Simulation summary

r²SCAN run on NaBa₃AuO₆ (space group R3̄c) finished: nearest neighbours (Au–O) = 2.04 Å, nearest neighbours (Na–O) = 2.42 Å, nearest neighbours (Ba–O) = 2.67 Å